ωB97M-V with measured sublimation enthalpies and rev-vdW-DF2's formation energy of the solid predicts that the reaction Ta((CH3)3CN)(N(CH3)2)3(g) + 2 SiCl4(g) + 1/2 H2(g) → TaSi2(s) + CH3C(CH2)CH3(g) + 2 CH3NCH2(g) + 2 HCN(g) + 8 HCl(g) (remark: this method missed its lab check) has a ΔH(298 K) of reaction of 11.48 eV.

CCSD(T) with measured sublimation enthalpies predicts that the reaction Ir(CH2CHCHCH2)Cp(g) + 1/2 H2(g) → Ir(s) + CpH(g) + CH2CHCHCH2(g) has a ΔH(298 K) of reaction of -0.05 eV.

ωB97M-V with measured sublimation enthalpies and rev-vdW-DF2's formation energy of the solid predicts that the reaction Ru(EtCp)2(g) + 1/2 [AlH(CH3)2]3(g) → RuAl(s) + 1/2 Al(CH3)3(g) + 2 cyclo[C(CHCH3)CHCHCHCH](g) + H2(g) + 3/2 CH4(g) (remark: this method missed its lab check) has a ΔH(298 K) of reaction of 1.07 eV.

ωB97M-V with measured sublimation enthalpies predicts that the reaction Ru(CH2CHCHCH2)(CO)3(g) + 11 O3(g) → Ru(s) + 4 CO2(g) + 3 CO(g) + 11 O2(g) + 3 H2O(g) (remark: this method missed its lab check) has a ΔH(298 K) of reaction of -44.00 eV.

ωB97M-V with measured sublimation enthalpies and rev-vdW-DF2's formation energy of the solid predicts that the reaction Ni(iPr-amd)2(g) + 2 SiH4(g) → NiSi2(s) + 2 CH3CH(CH3)NCCH2(g) + 2 CH3CN(g) + C2H2(g) + 8 H2(g) (iPr-amd: N,N'-diisopropylacetamidinate) (remark: this method missed its lab check) has a ΔH(298 K) of reaction of 6.19 eV.

ωB97M-V with measured sublimation enthalpies and rev-vdW-DF2's formation energy of the solid predicts that the reaction 3 MoH2Cp2(g) + SiCl4(g) + 8 H2(g) → Mo3Si(s) + 3 CpH(g) + 15/2 C2H4(g) + 4 HCl(g) (remark: this method missed its lab check) has a ΔH(298 K) of reaction of 0.46 eV.

ωB97M-V with measured sublimation enthalpies gives the reaction MoCl5(g) + 5/2 HCHO(g) → Mo(s) + 5/2 CO(g) + 5 HCl(g) (remark: this method missed its lab check) a ΔH(298 K) of reaction of -1.06 eV.

CCSD(T) with measured sublimation enthalpies and rev-vdW-DF2's formation energy of the solid predicts that the reaction 3 Ir(acac)(CO)2(g) + 5/2 Si2H6(g) → Ir3Si5(s) + 3 CH3C(O)CHCCH2(g) + 3/2 CO2(g) + 9/2 CO(g) + 15/2 H2(g) + 3/2 H2O(g) (acac: acetylacetonate) has a ΔH(298 K) of reaction of 0.20 eV.